## Hg3BO3 (R-3)
PBEsol results
net moment: 0.00 μB/atom

## KCu<sub>8</sub>Se<sub>8</sub> (I4/mmm)
r²SCAN+rVV10 results
net moment: 0.00 μB/atom

## BaTiB<sub>2</sub>O<sub>6</sub> (Pmn2<sub>1</sub>)
r²SCAN results
net moment: 0.00 μB/atom

## NaAgO2 (Cmcm)
r²SCAN results
net moment: 0.00 μB/atom